bare Ag(111), C atom (in CH3; bonded to 3 H, and to Ag of the surface) of the adsorbed product of the step AlMe3 → AlMe2* + Me*, coverage 0.87 per nm² by r²SCAN on r²SCAN+rVV10 geometries (remark: the product may have lower forms) → C Bader charge (ground state) -0.22 e, Q_Bader of C (final state, incl. core-hole charge) -1.16 e, increase in the adsorbate's Bader electron population with the core hole (an overestimate of the charge transfer) 0.73
hexagonal La2O3(0001) hydroxylated to 10.0 OH groups/nm², C atom (in C6H18N3Ta; bonded to 3 H and N; one of 6 alike) of the adsorbed product of the step O-H* + O-Ta(NMe2)4* → (O)2Ta(NMe2)3* + HNMe2 (earlier: Ta(NMe2)5 binds at O-H and loses NMe2 as HNMe2), coverage 0.83 per nm² by r²SCAN on r²SCAN+rVV10 geometries (remark: one of several forms of this termination; the surface is metastable, as it has a lower form; the product may have lower forms) → C Bader charge (ground state) 0.35 e, full span of initial-state C 1s XPS shifts within the set of like atoms (highest − lowest) 0.37 eV
pristine β-Ga2O3(010), C atom (in C6H16NSi; bonded to H, N and 2 C; C-N 1.51 Å, C-C 1.52 to 1.53 Å) of reacted SiH3(NiPr2) (split into C6H16NSi (on Ga and O) and H (on Ga)), coverage 0.73 per nm² by r²SCAN on r²SCAN+rVV10 geometries (remark: the surface is metastable, as it has a lower form; other products may be lower) → C Bader charge (ground state) 0.30 e, Q_Bader of C (final state, incl. core-hole charge) -0.77 e, increase in the adsorbate's Bader electron population with the core hole (an overestimate of the charge transfer) 0.18
bare (111)-oriented aluminum surface, C atom (bonded to H, O and 2 C) of intact adsorbed iPrOH, coverage 0.91 per nm² by r²SCAN on r²SCAN+rVV10 geometries (remark: the hole is probably overscreened in this small cell) → Q_Bader of C (final state, incl. core-hole charge) -0.67 e, increase in the adsorbate's Bader electron population with the core hole (an overestimate of the charge transfer) 0.49
hydroxyl-terminated alpha-Al2O3(1-102) with 4.1 terminal and 4.1 bridging OH groups per square nanometer, C atom (in C2H6Al; bonded to 3 H and Al, and to Al of the surface) of reacted AlMe3 (split into C2H6Al (on Al and O) and CH3 (on Al)), coverage 0.82 per nm² by r²SCAN on r²SCAN+rVV10 geometries (remark: other products may be lower) → C Bader charge (ground state) -0.93 e, Q_Bader of C (final state, incl. core-hole charge) -1.50 e, increase in the adsorbate's Bader electron population with the core hole (an overestimate of the charge transfer) 0.16
uncovered (111) face of CoSi2 with a terminal silicon–cobalt–silicon trilayer, C atom (bonded to 3 C and O) of intact adsorbed tBuOH, coverage 0.91 per nm² by r²SCAN on r²SCAN+rVV10 geometries → C Bader charge (ground state) 0.35 e, Q_Bader of C (final state, incl. core-hole charge) -0.67 e, increase in the adsorbate's Bader electron population with the core hole (an overestimate of the charge transfer) 0.51
bare (111)-oriented iridium surface, C atom (in C4H12N2Ti; bonded to 3 H and N; one of 4 alike) of the adsorbed product of the step Ti(NMe2)3* → Ti(NMe2)2* + NMe2* (earlier: Ti(NMe2)4 dissociates at its bond to NMe2), coverage 0.98 per nm² by r²SCAN on r²SCAN+rVV10 geometries (remark: the product may have lower forms) → C Bader charge (ground state) 0.30 e, Q_Bader of C (final state, incl. core-hole charge) -0.80 e, increase in the adsorbate's Bader electron population with the core hole (an overestimate of the charge transfer) 0.66, full span of initial-state C 1s XPS shifts within the set of like atoms (highest − lowest) 0.47 eV
F-terminated monoclinic HfO2(001) (7.6 bridging F/nm²), C atom (bonded to 3 H and Si; one of 2 alike) of intact adsorbed SiMe2(NMe2)2, coverage 0.95 per nm² by r²SCAN on r²SCAN+rVV10 geometries (remark: one of several forms of this termination; the surface is metastable, as it has a lower form) → C Bader charge (ground state) -0.74 e, Q_Bader of C (final state, incl. core-hole charge) -1.40 e, increase in the adsorbate's Bader electron population with the core hole (an overestimate of the charge transfer) 0.09, full span of initial-state C 1s XPS shifts within the set of like atoms (highest − lowest) 0.14 eV
4H-silicon carbide, Ti-Ga pair (Ti_Si–Ga_Si), 4H polytype, charge -1, on the Si site with 4 C at 1.89 to 1.90 Å and the Si site with 4 C at 1.88 to 1.89 Å, atom: C with 2 Si at 1.83 Å, 1 Ti at 1.97 Å and 1 Ga at 2.01 Å, 2.0 Å from the defect by DFT (r2SCAN) → net Bader charge on C in the ground state -2.28 e, shift in the QTAIM atomic charge of C from its value in the defect-free crystal 0.49 e
amorphous InGaZnO4 with 6.9 OH per nm², C atom (bonded to 2 H, N and C; C-N 1.45 Å, C-C 1.53 Å; one of 2 alike) of intact adsorbed SiH2(NEt2)2, coverage 0.43 per nm² by r²SCAN on r²SCAN+rVV10 geometries (remark: one small patch, and a learned potential made the glass; the surface is metastable, as it has a lower form; at best metastable, as a reacted form is lower; a bond of the surface opens) → C Bader charge (ground state) 0.42 e, Q_Bader of C (final state, incl. core-hole charge) -0.73 e, increase in the adsorbate's Bader electron population with the core hole (an overestimate of the charge transfer) 0.10
clean (-111) face of ZrO2 in the monoclinic phase, C atom (bonded to O and Co; one of 5 alike) of intact adsorbed dicobalt hexacarbonyl tert-butylacetylene, coverage 0.75 per nm² by r²SCAN on r²SCAN+rVV10 geometries (remark: at best metastable, as a reacted form is lower) → C Bader charge (ground state) 1.01 e, full span of initial-state C 1s XPS shifts within the set of like atoms (highest − lowest) 0.49 eV
p(2×1)-O/W(110) (0.5 ML, threefold hollow), C atom (in C3H9Si; bonded to 3 H and Si; one of 3 alike) of the adsorbed product of the step SiMe3(NMe2) → SiMe3* + NMe2*, coverage 0.88 per nm² by r²SCAN on r²SCAN+rVV10 geometries (remark: the product may have lower forms) → C Bader charge (ground state) -0.78 e